Task: estimate the DFT (PBEsol) result for Fe3Co3Pt2 (space group No. 69) (-2.25% biaxial strain parallel to (010), zero out-of-plane strain).
Answer: net magnetization 1.63 μB per atom

Task: estimate the r2SCAN+D3(BJ) result for ZrP2O6H2 (space group P-3m1).
Answer: computed direct gap E_g,dir 4.875 eV

Q: What does DFT (r2SCAN) give for Mg2CdSnSe4 (space group No. 47)?
A: The cell volume per atom is 23.1 A^3/atom.

Task: estimate the DD-r2SCANH result for Rn (space group No. 194).
Answer: computed band gap E_g 8.27 eV